Compound, System, Functional, Remark, Chain tilt angle from the surface normal [°]
clean Rh(111), "ordered monolayer of the phosphonic acid C6H6F9O3P (R-PO(OH)2 → RPO3H* + ½ H2, R = 1H,1H,2H,2H-perfluorohexyl), coverage 2.3 molecules nm⁻², 1 per surface cell", rev-vdW-DF2, this kind of calculation missed its lab check; such tilts were far too large, 54
clean Ag(111), "ordered monolayer of the carboxylic acid C7H5F9O2 (R-COOH → RCOO* + ½ H2, R = 1H,1H,2H,2H-perfluorohexyl), coverage 2.32 molecules nm⁻², 1 per surface cell", rev-vdW-DF2, this kind of calculation missed its lab check; such tilts were far too large, 76
clean Al(111), "ordered monolayer of the carboxylic acid C12H24O2 (R-COOH → RCOO* + ½ H2, R = undecyl), coverage 4.84 molecules nm⁻², 1 per surface cell", rev-vdW-DF2, this kind of calculation missed its lab check; such tilts were far too large, 34